DFT results

[DFT (r2SCAN)] RbK₄Pu₃O₁₂ (space group Im-3m): formation enthalpy = -2.45 eV atom⁻¹